Calculated properties

When the point defect N(O) (3-fold site) in Ni4MgO8 (space group R-3m) (doped with 3.12% nitrogen) is calculated with PBEsol, the net spin moment of the cell is 6.917 μB and the largest spin moment on one atom is 1.334 μB.
We ran GFN1-xTB (tight binding) on CdCu2I4 (space group Fmm2) and found that its mean electron mass is 0.33 electron masses.